Calculated properties

Task: estimate the DFT (LDA) result for Au substituting for Mn in MnCr2S4 [I41/amd] (1 in 4) (remark: doubtful: the moment doesn't fit the electron count, so bands are partly filled on this k-mesh).
Answer: total spin moment ms of the cell 8.778 μB and largest single-site spin moment (m_max) 3.971 μB

Task: estimate the DFT-PBEsol result for the O_{N} defect (site 3 of 3) in GaAl5N6 [P31m] (with 16.7% oxygen) (remark: doubtful).
Answer: total spin moment ms of the cell 0.351 μB and largest single-site spin moment (m_max) 0.016 μB

Task: estimate the DFT-PBE result for the neutral Sb_{i} defect in CuAu-I-type GaSb0.5As0.5 (32-atom supercell) (remark: doubtful: the moment doesn't fit the electron count, so bands are partly filled on this k-mesh).
Answer: total spin moment ms of the cell 0.777 μB and largest single-site spin moment (m_max) 0.122 μB

Q: What does rVV10 give for the Se_{I} defect (site 3 of 6) in 6H-PbI2 [P3m1] (sublattice concentration 1/24)?
A: The total spin moment ms of the cell is 1 μB and the largest single-site spin moment (m_max) is 0.299 μB.